Calculated properties

Compound & Symmetry & System & Theory & Largest paramagnetic-state d-shell local moment at long times [μB] & Largest instantaneous d-shell magnetic moment [μB] & m*/m_band \\
\hline
Hf4Pd & I4/mmm & (110) surface, 4.5 Å film & PBEsol+DMFT & 0.000 & 0.819 & 1.004 \\